Calculations on Si-doped layered hexagonal AlN with charge-compensating cation vacancies (Si on 6.25%, vacancies on 2.08% of cation sites), layers held flat (lattice-matched in plane to wurtzite (0001), biaxially strained by -1%, one SQS supercell (Al44Si3N48)) with LDA (remark: not checked against measurements) yield a ΔE relative to the wurtzite film of 452.5 meV per formula unit.